Within DFT (r2SCAN), cubic LiMg3Au4Ge4 [P-43m, No. 215] is found to have a smallest eigenvalue of the plasma frequency tensor of 6.24 eV, a total solar absorptance of a smooth, flat surface of 31 %, a negative of the ratio of the real to the imaginary part of the permittivity at 633 nm of 1.91, an optical reflectance for 633 nm light of 77 %, a visible light transmission (VLT) at 10 nm film thickness of 61 % and a variation of reflectance R with polarisation at 633 nm of 0 points.
hexagonal NaHg2 [P6/mmm, No. 191] was studied in DFT (r2SCAN), where its smallest eigenvalue of the plasma frequency tensor equals 5.89 eV, its total solar absorptance of a smooth, flat surface equals 32 %, its negative of the ratio of the real to the imaginary part of the permittivity at 800 nm equals 0.00, its optical reflectance for 800 nm light equals 65 %, its visible light transmission (VLT) at 10 nm film thickness equals 29 % and its variation of reflectance R with polarisation at 800 nm equals 46 points.
tetragonal BaMg2Pt2 [I4/mmm, No. 139] (wavelength: 633, thickness: 10) was studied in DFT-PBE, where its smallest eigenvalue of the plasma frequency tensor equals 3.70 eV, its optical reflectance for 633 nm light equals 50 %, its negative of the ratio of the real to the imaginary part of the permittivity at 633 nm equals 0.02, its CIELAB L* equals 76, its a* (redness/greenness) equals -1 and its color coordinate b* equals 2.
Within r²SCAN+rVV10, monoclinic RaAc2Te3S3 [P21/m, No. 11] is found to have a smallest eigenvalue of the plasma frequency tensor of 0.11 eV, a total solar absorptance of a smooth, flat surface of 42 %, a negative of the ratio of the real to the imaginary part of the permittivity at 1064 nm of 6.71, an optical reflectance for 1064 nm light of 71 %, a visible light transmission (VLT) at 10 nm film thickness of 89 % and a variation of reflectance R with polarisation at 1064 nm of 75 points.
orthorhombic HfTaB4 [Immm, No. 71] (wavelength: 633, thickness: 10) was studied in DFT-PBEsol, where its smallest eigenvalue of the plasma frequency tensor equals 6.75 eV, its ωp,mid/ωp,max (principal values) equals 0.96, its optical reflectance for 633 nm light equals 60 %, its negative of the ratio of the real to the imaginary part of the permittivity at 633 nm equals 0.44, its CIELAB L* equals 79 and its a* (redness/greenness) equals 1.
Ba2MgOsO6 [Fm-3m] was studied in DFT (r2SCAN), where its smallest eigenvalue of the plasma frequency tensor equals 1.60 eV, its total solar absorptance of a smooth, flat surface equals 79 %, its negative of the ratio of the real to the imaginary part of the permittivity at 633 nm equals 0.00, its optical reflectance for 633 nm light equals 18 %, its visible light transmission (VLT) at 10 nm film thickness equals 83 % and its variation of reflectance R with polarisation at 633 nm equals 0 points.
monoclinic Sr2ThS3 [C2/m, No. 12] was studied in DFT (r2SCAN), where its smallest eigenvalue of the plasma frequency tensor equals 3.23 eV, its total solar absorptance of a smooth, flat surface equals 55 % and its visible light transmission (VLT) at 200 nm film thickness equals 4 %.
tetragonal Pd5InGe [P4/mmm, No. 123] (wavelength: 1550, thickness: 10) was studied in DFT (r2SCAN), where its smallest eigenvalue of the plasma frequency tensor equals 5.19 eV, its optical reflectance for 1550 nm light equals 63 %, its negative of the ratio of the real to the imaginary part of the permittivity at 1550 nm equals 0.12, its CIELAB L* equals 84, its a* (redness/greenness) equals 0.00 and its color coordinate b* equals 3.
hexagonal Mg2InB2 [P63/mmc, No. 194] was studied in DFT (r2SCAN), where its smallest eigenvalue of the plasma frequency tensor equals 3.88 eV, its total solar absorptance of a smooth, flat surface equals 24 %, its negative of the ratio of the real to the imaginary part of the permittivity at 633 nm equals 1.14, its optical reflectance for 633 nm light equals 69 % and its visible light transmission (VLT) at 10 nm film thickness equals 37 %.
Within r²SCAN+rVV10, rhombohedral ZnBN [R-3m, No. 166] is found to have a smallest eigenvalue of the plasma frequency tensor of 0.29 eV, a total solar absorptance of a smooth, flat surface of 49 %, a negative of the ratio of the real to the imaginary part of the permittivity at 633 nm of 0.00 and an optical reflectance for 633 nm light of 16 %.
Within DFT-PBEsol, half-Heusler MgNiSb [F-43m, No. 216] (wavelength: 633, thickness: 200) is found to have a smallest eigenvalue of the plasma frequency tensor of 5.90 eV, an optical reflectance for 633 nm light of 32 %, a negative of the ratio of the real to the imaginary part of the permittivity at 633 nm of 0.00, a CIELAB L* of 57, an a* (redness/greenness) of 12 and a color coordinate b* of -28.
Within DFT (r2SCAN), BaSrNb2O6 [P4/mmm] is found to have a smallest eigenvalue of the plasma frequency tensor of 4.73 eV, a total solar absorptance of a smooth, flat surface of 36 %, a negative of the ratio of the real to the imaginary part of the permittivity at 633 nm of 4.29, an optical reflectance for 633 nm light of 80 %, a visible light transmission (VLT) at 10 nm film thickness of 97 % and a variation of reflectance R with polarisation at 633 nm of 2 points.
Within DFT-PBEsol, Pt3Ga2Al3Si [Imm2] (wavelength: 532, thickness: 10) is found to have a smallest eigenvalue of the plasma frequency tensor of 6.25 eV, an optical reflectance for 532 nm light of 57 %, a negative of the ratio of the real to the imaginary part of the permittivity at 532 nm of 0.93, a CIELAB L* of 83, an a* (redness/greenness) of 5 and a color coordinate b* of 33.
Within r²SCAN+rVV10, BeAs [P4/nmm] is found to have a smallest eigenvalue of the plasma frequency tensor of 0.62 eV, a total solar absorptance of a smooth, flat surface of 31 %, a negative of the ratio of the real to the imaginary part of the permittivity at 633 nm of 1.53, an optical reflectance for 633 nm light of 71 %, a visible light transmission (VLT) at 10 nm film thickness of 63 % and a variation of reflectance R with polarisation at 633 nm of 57 points.
Within DFT-PBEsol, tetragonal LiSr2Mg7P2 [P4/nmm, No. 129] (wavelength: 532, thickness: 10) is found to have a smallest eigenvalue of the plasma frequency tensor of 0.53 eV, an ωp,mid/ωp,max (principal values) of 1, an optical reflectance for 532 nm light of 65 %, a negative of the ratio of the real to the imaginary part of the permittivity at 532 nm of 1.09, a CIELAB L* of 86 and an a* (redness/greenness) of 2.
Within DFT (r2SCAN), monoclinic Li6NiZn2Si3 [Cc, No. 9] is found to have a smallest eigenvalue of the plasma frequency tensor of 4.56 eV, a total solar absorptance of a smooth, flat surface of 45 %, a negative of the ratio of the real to the imaginary part of the permittivity at 555 nm of 0.00, an optical reflectance for 555 nm light of 28 %, a visible light transmission (VLT) at 10 nm film thickness of 58 % and a variation of reflectance R with polarisation at 555 nm of 1 points.
tetragonal BaMg2PbSn [P4/nmm, No. 129] (wavelength: 633, thickness: 10) was studied in r²SCAN+rVV10, where its smallest eigenvalue of the plasma frequency tensor equals 0.64 eV, its ωp,mid/ωp,max (principal values) equals 1, its optical reflectance for 633 nm light equals 43 %, its negative of the ratio of the real to the imaginary part of the permittivity at 633 nm equals 0.00, its CIELAB L* equals 75 and its a* (redness/greenness) equals -3.
orthorhombic In2NbMoS4 [Pmm2, No. 25] (wavelength: 633, thickness: 10) was studied in DFT (r2SCAN), where its smallest eigenvalue of the plasma frequency tensor equals 0.31 eV, its ωp,mid/ωp,max (principal values) equals 1, its optical reflectance for 633 nm light equals 39 %, its negative of the ratio of the real to the imaginary part of the permittivity at 633 nm equals 0.00, its CIELAB L* equals 71 and its a* (redness/greenness) equals -3.
orthorhombic VMo11 [Immm, No. 71] (wavelength: 633, thickness: 10) was studied in DFT (r2SCAN), where its smallest eigenvalue of the plasma frequency tensor equals 7.70 eV, its optical reflectance for 633 nm light equals 61 %, its negative of the ratio of the real to the imaginary part of the permittivity at 633 nm equals 0.02, its CIELAB L* equals 81, its a* (redness/greenness) equals 0.00 and its color coordinate b* equals 0.00.
tetragonal Sr2TaO4 [I4/mmm, No. 139] was studied in r²SCAN+rVV10, where its smallest eigenvalue of the plasma frequency tensor equals 0.68 eV, its total solar absorptance of a smooth, flat surface equals 63 %, its negative of the ratio of the real to the imaginary part of the permittivity at 633 nm equals 0.00 and its optical reflectance for 633 nm light equals 26 %.
trigonal InZrS2 [P-3m1, No. 164] was studied in DFT (r2SCAN), where its smallest eigenvalue of the plasma frequency tensor equals 2.56 eV, its total solar absorptance of a smooth, flat surface equals 57 %, its negative of the ratio of the real to the imaginary part of the permittivity at 633 nm equals 0.00, its optical reflectance for 633 nm light equals 20 %, its visible light transmission (VLT) at 10 nm film thickness equals 64 % and its variation of reflectance R with polarisation at 633 nm equals 4 points.
Within DFT-PBEsol, rhombohedral MgNi3Si7 [R-3c, No. 167] (wavelength: 350, thickness: 10) is found to have a smallest eigenvalue of the plasma frequency tensor of 3.39 eV, an ωp,mid/ωp,max (principal values) of 1, an optical reflectance for 350 nm light of 59 %, a negative of the ratio of the real to the imaginary part of the permittivity at 350 nm of 0.28, a CIELAB L* of 83 and an a* (redness/greenness) of -1.
tetragonal BaMgBi2 [I4/mmm, No. 139] was studied in r²SCAN+rVV10, where its smallest eigenvalue of the plasma frequency tensor equals 0.24 eV, its total solar absorptance of a smooth, flat surface equals 55 %, its negative of the ratio of the real to the imaginary part of the permittivity at 633 nm equals 0.00 and its optical reflectance for 633 nm light equals 24 %.
Li2MgPt2Al3 [P-4m2] was studied in DFT (r2SCAN), where its smallest eigenvalue of the plasma frequency tensor equals 6.31 eV, its total solar absorptance of a smooth, flat surface equals 24 %, its negative of the ratio of the real to the imaginary part of the permittivity at 633 nm equals 3.66, its optical reflectance for 633 nm light equals 86 % and its visible light transmission (VLT) at 10 nm film thickness equals 72 %.
Within r²SCAN+rVV10, rock-salt ScSb [Fm-3m] (wavelength: 633, thickness: 10) is found to have a smallest eigenvalue of the plasma frequency tensor of 2.72 eV, an optical reflectance for 633 nm light of 45 %, a negative of the ratio of the real to the imaginary part of the permittivity at 633 nm of 0.00, a CIELAB L* of 72, an a* (redness/greenness) of 1 and a color coordinate b* of 0.00.
Within DFT (r2SCAN), cubic NaAgSb [F-43m, No. 216] is found to have a smallest eigenvalue of the plasma frequency tensor of 5.16 eV, a total solar absorptance of a smooth, flat surface of 41 %, a negative of the ratio of the real to the imaginary part of the permittivity at 633 nm of 1.63, an optical reflectance for 633 nm light of 64 %, a visible light transmission (VLT) at 10 nm film thickness of 83 % and a variation of reflectance R with polarisation at 633 nm of 0 points.
tetragonal Li2NiRu3Si2 [P-4m2, No. 115] (wavelength: 633, thickness: 10) was studied in DFT (r2SCAN), where its smallest eigenvalue of the plasma frequency tensor equals 5.40 eV, its optical reflectance for 633 nm light equals 66 %, its negative of the ratio of the real to the imaginary part of the permittivity at 633 nm equals 0.94, its CIELAB L* equals 79, its a* (redness/greenness) equals 5 and its color coordinate b* equals 13.
Within DFT (r2SCAN), orthorhombic ScMoC2 [Pmmn, No. 59] (wavelength: 633, thickness: 10) is found to have a smallest eigenvalue of the plasma frequency tensor of 1.52 eV, an ωp,mid/ωp,max (principal values) of 0.91, an optical reflectance for 633 nm light of 43 %, a negative of the ratio of the real to the imaginary part of the permittivity at 633 nm of 0.00, a CIELAB L* of 71 and an a* (redness/greenness) of 1.
tetragonal PdTeBr [P42/mmc, No. 131] was studied in r²SCAN+rVV10, where its smallest eigenvalue of the plasma frequency tensor equals 1.39 eV, its total solar absorptance of a smooth, flat surface equals 48 %, its negative of the ratio of the real to the imaginary part of the permittivity at 633 nm equals 0.00, its optical reflectance for 633 nm light equals 57 %, its visible light transmission (VLT) at 10 nm film thickness equals 36 % and its variation of reflectance R with polarisation at 633 nm equals 42 points.
Within DFT (r2SCAN), cubic Sr4Au3 [I-43d, No. 220] is found to have a smallest eigenvalue of the plasma frequency tensor of 3.01 eV, a total solar absorptance of a smooth, flat surface of 34 %, a negative of the ratio of the real to the imaginary part of the permittivity at 633 nm of 0.98, an optical reflectance for 633 nm light of 70 %, a visible light transmission (VLT) at 10 nm film thickness of 45 % and a variation of reflectance R with polarisation at 633 nm of 0 points.
hexagonal strontium disilicide [P6/mmm, No. 191] (wavelength: 800, thickness: 10) was studied in DFT-PBE, where its smallest eigenvalue of the plasma frequency tensor equals 3.40 eV, its optical reflectance for 800 nm light equals 74 %, its negative of the ratio of the real to the imaginary part of the permittivity at 800 nm equals 1.66, its CIELAB L* equals 74, its a* (redness/greenness) equals 15 and its color coordinate b* equals 11.
Within DFT-PBEsol, hexagonal MgPdSn [P63mc, No. 186] (wavelength: 633, thickness: 10) is found to have a smallest eigenvalue of the plasma frequency tensor of 6.27 eV, an optical reflectance for 633 nm light of 64 %, a negative of the ratio of the real to the imaginary part of the permittivity at 633 nm of 0.49, a CIELAB L* of 83, an a* (redness/greenness) of 2 and a color coordinate b* of 5.